Computed values

## palladium silicide [P6̄2m]
revPBE results
near-Fermi-level density of states (DOS, window half-width ≈ 0.2 eV): 0.196 states/eV per atom

## WMo [Cmmm], (010) surface, 11.2 Å film
PBEsol results
near-Fermi-level density of states (DOS, window half-width ≈ 0.2 eV): 0.756 states/eV per atom

## (112̄0)-oriented HfN₂V surface [P6̄m2], 7.1 Å thin film
PBEsol results
near-Fermi-level density of states (DOS, window half-width ≈ 0.2 eV): 0.610 states/eV per atom

## Si₆Ta₂W, (001)-cut slab, film thickness ca. 13 Å, {0001} surface in the underlying hexagonal setting
PBE results
near-Fermi-level density of states (DOS, window half-width ≈ 0.2 eV): 0.580 states/eV per atom

## (110)-oriented NbRu₂Ta surface [P4/mmm], 8.7 Å thin film
optB86b-vdW results
near-Fermi-level density of states (DOS, window half-width ≈ 0.2 eV): 0.970 states/eV per atom

## (110)-oriented rock-salt europium(II) oxide surface, 8.8 Å thin film
r2SCAN results
remark: doubtful
near-Fermi-level density of states (DOS, window half-width ≈ 0.2 eV): 0.623 states/eV per atom
spin polarization near the Fermi level: 99.17 %

## (001)-oriented rock-salt vanadium monocarbide surface, 8.2 Å thin film
LDA results
near-Fermi-level density of states (DOS, window half-width ≈ 0.2 eV): 0.603 states/eV per atom

## H₃MnSn [Cmcm], 2D form, 1L
LDA results
near-Fermi-level density of states (DOS, window half-width ≈ 0.2 eV): 0.283 states/eV per atom

## InPb [R-3m], (11-20) surface, 7.0 Å film
RPBE results
near-Fermi-level density of states (DOS, window half-width ≈ 0.2 eV): 0.549 states/eV per atom

## C₂TaV [R3̄m]
BLYP results
near-Fermi-level density of states (DOS, window half-width ≈ 0.2 eV): 0.422 states/eV per atom
average Fermi velocity: 4.772 10⁵ m/s

## (110)-oriented CsCl-type HgLa surface, 5.5 Å thin film
PBEsol results
near-Fermi-level density of states (DOS, window half-width ≈ 0.2 eV): 1.446 states/eV per atom

## (111)-oriented Ga₃Lu surface [Pm3̄m], 9.6 Å thin film
PBEsol results
remark: doubtful
near-Fermi-level density of states (DOS, window half-width ≈ 0.2 eV): 0.528 states/eV per atom

## AuPt [P4/mmm]
PBE results
near-Fermi-level density of states (DOS, window half-width ≈ 0.2 eV): 0.798 states/eV per atom
average Fermi velocity: 5.164 10⁵ m/s

## AuCuGe2 [P-3m1], (10-10) surface, 13.7 Å film
PBEsol results
remark: doubtful
near-Fermi-level density of states (DOS, window half-width ≈ 0.2 eV): 0.361 states/eV per atom

## AsPTa₂ [Imm2]
r2SCAN results
near-Fermi-level density of states (DOS, window half-width ≈ 0.2 eV): 0.123 states/eV per atom

## B1 lanthanum monotelluride
revPBE+D3(BJ) results
near-Fermi-level density of states (DOS, window half-width ≈ 0.2 eV): 0.578 states/eV per atom
average Fermi velocity: 8.206 10⁵ m/s

## Bi₃Sr, (111)-cut slab, thickness ≈ 12 Å
PBE+D3(BJ) results
remark: doubtful
near-Fermi-level density of states (DOS, window half-width ≈ 0.2 eV): 0.697 states/eV per atom

## ZrPtGe2 [Pmn21], (100) surface, 4.1 Å film
PBEsol results
near-Fermi-level density of states (DOS, window half-width ≈ 0.2 eV): 0.541 states/eV per atom

## Fe₃Ni, (111)-cut slab, about 8 Å thick, with molybdenum in place of the outermost iron
PBE results
near-Fermi-level density of states (DOS, window half-width ≈ 0.2 eV): 1.126 states/eV per atom
spin polarization near the Fermi level: -6.28 %
largest single-site spin moment (m_max): 1.605 Bohr magnetons

## (101̄0)-oriented MoN₂V surface [P3̄m1], 9.7 Å thin film
PBE results
near-Fermi-level density of states (DOS, window half-width ≈ 0.2 eV): 0.519 states/eV per atom

## BaMn₂P₂, (101)-cut slab, thickness ≈ 7 Å
RPBE results
near-Fermi-level density of states (DOS, window half-width ≈ 0.2 eV): 0.768 states/eV per atom
spin polarization near the Fermi level: -49.90 %
largest single-site spin moment (m_max): 2.779 Bohr magnetons

## NbSi₄W, (001)-cut slab, about 12 Å thick, with arsenic in place of the outermost silicon
revPBE results
near-Fermi-level density of states (DOS, window half-width ≈ 0.2 eV): 0.452 states/eV per atom

## (111)-oriented niobium metal surface, 7.5 Å thin film
LDA results
near-Fermi-level density of states (DOS, window half-width ≈ 0.2 eV): 1.069 states/eV per atom

## (010)-oriented MoP₂Ti surface [Imm2], 4.9 Å thin film
LDA results
remark: doubtful: the average over energy may be far from the value at the Fermi level itself, and can even change the other way
near-Fermi-level density of states (DOS, window half-width ≈ 0.2 eV): 0.796 states/eV per atom

## AuGa [Pnma]
PBEsol+D3 results
near-Fermi-level density of states (DOS, window half-width ≈ 0.2 eV): 0.235 states/eV per atom

## (112̄0)-oriented AlCo₂Si₂ surface [P3̄m1], 7.8 Å thin film
PBE results
near-Fermi-level density of states (DOS, window half-width ≈ 0.2 eV): 0.546 states/eV per atom

## (112̄0)-oriented BPTa₂ surface [R3̄m], 6.7 Å thin film
revPBE results
near-Fermi-level density of states (DOS, window half-width ≈ 0.2 eV): 0.497 states/eV per atom

## (001)-oriented AuPt₃ surface [C2/c], 6.9 Å thin film
PBEsol results
near-Fermi-level density of states (DOS, window half-width ≈ 0.2 eV): 1.567 states/eV per atom

## CoMoS₂Se₂ [Cm], 2D form, 1L
rev-vdW-DF2 results
near-Fermi-level density of states (DOS, window half-width ≈ 0.2 eV): 0.593 states/eV per atom
spin polarization near the Fermi level: 44.74 %
largest single-site spin moment (m_max): 0.683 Bohr magnetons

## (001)-oriented indium surface [I4/mmm], 15.7 Å thin film
vdW-DF-cx results
near-Fermi-level density of states (DOS, window half-width ≈ 0.2 eV): 0.503 states/eV per atom

## palladium, (101̄0)-cut slab, thickness ≈ 14 Å
PW91 results
near-Fermi-level density of states (DOS, window half-width ≈ 0.2 eV): 2.135 states/eV per atom

## (110)-oriented tantalum metal surface [Im3̄m], 11.6 Å thin film
MS2 results
near-Fermi-level density of states (DOS, window half-width ≈ 0.2 eV): 1.320 states/eV per atom